Calculated properties

[r2SCAN meta-GGA] Sr2Fe2OS2Cl2 (space group I4/mmm), -2% [001] uniaxial strain (remark: without LO-TO splitting): highest zone-center phonon = 347 cm-1
[DFT (PBEsol)] lanthanum manganese silicide LaMn2Si2 (space group I4/mmm) (remark: without LO-TO splitting): highest zone-center phonon = 386 cm-1
[HSE06+D3(BJ)] titanium fluoride TiF (space group R-3m), P = 1.5 GPa (remark: without LO-TO splitting): highest zone-center phonon = 576 cm-1
[MACE-MPA-0 (machine-learned potential)] niobium titanium carbide Nb3TiC4 (space group Cmmm) (remark: without LO-TO splitting): highest zone-center phonon = 709 cm-1
[DFT (PBEsol)] Cd6TeS4Se (space group Cm) (remark: without LO-TO splitting): highest zone-center phonon = 286 cm-1
[HISS] CdGaAlSeS2Te (space group P1) (remark: without LO-TO splitting): highest zone-center phonon = 449 cm-1
[r2SCAN meta-GGA] intermetallic TiIrRhIn (space group I-4m2), +1% biaxial strain parallel to (001) (remark: without LO-TO splitting): highest zone-center phonon = 233 cm-1
[vdW-DF2] Ca2In2S5 (space group P-3m1), +1.6% biaxial strain in the (0001) plane, other dimensions held (remark: without LO-TO splitting): highest zone-center phonon = 358 cm-1